Calculated properties

Calculations on In7P5As2 (I-4m2) (+4.5% biaxial strain in the (100) plane) with B1WC (remark: doubtful: the k-mesh, or the interpolation on it, may be too coarse) yield a theoretical band gap of 0.28 eV.
When unstrained LiBiO3 (Pccn) is measured, the optical gap is 1.7 eV (diffuse reflectance). With evGW@r2SCAN, we obtain for lithium bismuthate (LiBiO3) (R3c, no. 161) (fixed LiNbO3 cell) a theoretical band gap of 2.52 eV.
With HSE06, we obtain for Ga3Al2AsNP3 (C2221, no. 20) (+1.5% (001) biaxial strain) a theoretical band gap of 1.84 eV.
With vdW-DF-cx, we obtain for C13H6Te12 (P-1, no. 2) a theoretical band gap of 0.00 eV.